We ran AM05 on CHf2Ir6 in Fm-3m, #225 and found that its near-Fermi-level density of states (DOS, window half-width ≈ 0.2 eV) is 0.418 states/eV per atom.
When HfIr2Cu in I4/mmm is calculated with HSE06, the near-Fermi-level density of states (DOS, window half-width ≈ 0.2 eV) is 0.548 states/eV per atom and the Fermi velocity averaged over the Fermi surface is 5.047 10⁵ m/s.
When IrNiCu in I4mm (on the lattice of CoNiCu) is calculated with r2SCAN, the near-Fermi-level density of states (DOS, window half-width ≈ 0.2 eV) is 1.032 states/eV per atom and the Fermi velocity averaged over the Fermi surface is 3.084 10⁵ m/s.
When 3R-NbSe2 in R3m, #160 ((0001) in-plane biaxial strain of +1%) is calculated with BEEF-vdW, the near-Fermi-level density of states (DOS, window half-width ≈ 0.2 eV) is 1.004 states/eV per atom, the Fermi velocity averaged over the Fermi surface is 2.061 10⁵ m/s, the ΔE vs. the undeformed cell is 2.305 meV per atom and the ⟨σ∥⟩ (tension positive) is 1.631 GPa.
We ran r2SCAN on MoNbV6 in Amm2, #38 and found that its near-Fermi-level density of states (DOS, window half-width ≈ 0.2 eV) is 1.482 states/eV per atom.
When Al5Hf in Cmmm, #65 (uniaxial strain ε = +1% along [001]) is calculated with r2SCAN, the near-Fermi-level density of states (DOS, window half-width ≈ 0.2 eV) is 0.528 states/eV per atom, the ΔE vs. the undeformed cell is 0.352 meV per atom and the longitudinal stress in uniaxial tension (+) or compression (−) is 0.825 GPa.
We ran PBEsol on MnRh2Ga in Fm-3m (+1.5% uniaxial strain along [001]) and found that its near-Fermi-level density of states (DOS, window half-width ≈ 0.2 eV) is 0.626 states/eV per atom, its Fermi velocity averaged over the Fermi surface is 2.179 10⁵ m/s, its spin polarisation near the Fermi level is 86.47 %, its largest on-site spin moment is 3.418 μ_B, its ΔE vs. the undeformed cell is 1.720 meV per atom and its longitudinal stress in uniaxial tension (+) or compression (−) is 2.616 GPa.
We ran LAK on φ-AgIn2 in I4/mcm, #140 ((001) in-plane biaxial strain of -3%) and found that its near-Fermi-level density of states (DOS, window half-width ≈ 0.2 eV) is 0.359 states/eV per atom.